{"formula": "SnTlCl3", "sg": "R3c", "case": "Ga_Sn, substituted fraction x = 1/6", "xc": "DFT (LDA)", "remark": "doubtful: the moment doesn't fit the electron count, so bands are partly filled on this k-mesh", "cell spin magnetic moment [Bohr magnetons]": 0.556, "maximum local spin moment [Bohr magnetons]": 0.230}
{"formula": "kotoite-type Mn3B2O6", "case": "F_O (site 2 of 2), substituted fraction x = 1/24", "xc": "r²SCAN+rVV10", "remark": "not the ground state", "cell spin magnetic moment [Bohr magnetons]": 59, "maximum local spin moment [Bohr magnetons]": 4.416}
{"formula": "moganite (SiO2)", "case": "Zn_Si (site 2 of 2), substituted fraction x = 1/18", "xc": "PBEsol+D3(BJ)+U", "cell spin magnetic moment [Bohr magnetons]": 2, "maximum local spin moment [Bohr magnetons]": 0.355}
{"formula": "VScO4", "sg": "P2/c", "case": "neutral vanadium antisite on the scandium site, 48-atom host supercell", "xc": "DFT-PBEsol", "cell spin magnetic moment [Bohr magnetons]": 2, "maximum local spin moment [Bohr magnetons]": 0.970}
{"formula": "CuSrSF", "sg": "P4/nmm", "case": "Se_F, substituted fraction x = 1/8", "xc": "DFT-PBEsol", "remark": "doubtful", "cell spin magnetic moment [Bohr magnetons]": 0.489, "maximum local spin moment [Bohr magnetons]": 0.056}
{"formula": "rutile TiO2", "case": "Ca_Ti, substituted fraction x = 1/16", "xc": "vdW-DF", "remark": "doubtful: the moment doesn't fit the electron count, so bands are partly filled on this k-mesh", "cell spin magnetic moment [Bohr magnetons]": 0.886, "maximum local spin moment [Bohr magnetons]": 0.071}
{"formula": "CBiO3", "case": "V_C^{×} in a sheet, 40-atom host supercell", "xc": "DFT (LDA)", "cell spin magnetic moment [Bohr magnetons]": 4, "maximum local spin moment [Bohr magnetons]": 0.847}
{"formula": "LiSr2AgO4", "sg": "P4/mmm", "case": "neutral Sr vacancy, 32-atom cell", "xc": "MS-PBEl", "cell spin magnetic moment [Bohr magnetons]": 2.001, "maximum local spin moment [Bohr magnetons]": 0.130}
{"formula": "AuKRbP", "sg": "Amm2", "case": "Sn_P (4-fold site), substituted fraction x = 1/8", "xc": "r²SCAN+D3(BJ)-ATM", "cell spin magnetic moment [Bohr magnetons]": 1, "maximum local spin moment [Bohr magnetons]": 0.164}
{"formula": "ordered PbS0.5Se0.5", "sg": "Pmmm", "case": "Se_Pb^{×} (next to 6 Se), 24-atom host supercell", "xc": "hybrid DFT (HSE06)", "remark": "doubtful", "cell spin magnetic moment [Bohr magnetons]": 0.500, "maximum local spin moment [Bohr magnetons]": 0.185}
{"formula": "RhK4O5", "sg": "I4", "case": "Pd_Rh, substituted fraction x = 1/4", "xc": "hybrid DFT (HSE06)", "remark": "doubtful: two programs disagree under PBEsol", "cell spin magnetic moment [Bohr magnetons]": 11}
{"formula": "Ca2TeCl2", "sg": "P-3m1", "case": "Br_Te, substituted fraction x = 1/6", "xc": "DFT (r2SCAN)", "remark": "doubtful", "cell spin magnetic moment [Bohr magnetons]": 1}